First-principles data

[RPBE] W_6 on NH-terminated TiN(111), NH filling every site of the next N layer, unreacted with the surface (remark: the same calculation in r2SCAN+rVV10 missed its lab check; a larger cell may hold a lower, longer shape; rests on an intact structure that is metastable against reacting with the surface; an idealized termination): energy of the heaped or upright form less the flat-lying form = -5.24 eV
[r²SCAN+rVV10] a 4-atom Ni cluster on Ru(0001), unreacted with the surface (remark: this method missed its lab check; the program warned about an electronic state): energy of the heaped or upright form less the flat-lying form = 1.04 eV
[r²SCAN+rVV10] Pd_6/θ-TaN(0001)-Ta (clean surface, Ta-terminated), unreacted with the surface (remark: this method missed its lab check; a larger cell may hold a lower, longer shape; the program warned about an electronic state; the slab's magnetism may be an artefact): energy of the heaped or upright form less the flat-lying form = 2.50 eV
[PBEsol] Rh ad-cluster of 3 atoms on W(110), unreacted with the surface (remark: the same calculation in r2SCAN+rVV10 missed its lab check): energy of the heaped or upright form less the flat-lying form = 3.81 eV